orthorhombic BaSrZrHfO₆ (Pmmm)
functional: GGA-PBE
calculated band-gap energy: 3.41 eV

hexagonal Cs₅NaSe₃ (P-62m)
functional: PBE+D3
calculated band-gap energy: 1.25 eV

AsI3 (R-3), at 4 GPa
functional: GW (G₀W₀@PBE)
calculated band-gap energy: 2.44 eV
experimental value: AsI3 (R-3) at ambient pressure: band gap = 2.08 eV (293 K, indirect, optical absorption)

Cu (Fm-3m), -0.8% biaxial strain in the (001) plane
functional: GGA-PBE
calculated band-gap energy: 0.00 eV
experimental value: unstrained Cu (Fm-3m): band gap = 0 eV (a metal, no gap)

trigonal ScAl₃N₄ (P3m1), using the GaAl₃N₄ cell parameters
functional: GGA-PBE
calculated band-gap energy: 3.00 eV

calcium titanate-type magnesium aluminate
functional: HSE06@PBE
calculated band-gap energy: 7.10 eV

Mg2Cd4S3Se3 (P3m1), on the lattice of Mg2Zn4S3Se3
functional: BLYP
calculated band-gap energy: 1.36 eV

tetragonal Sn₅Ge₃O₈ (P4mm), ordered, space group P4mm, 33% unlike pairs
functional: HSE06@PBE
calculated band-gap energy: 1.26 eV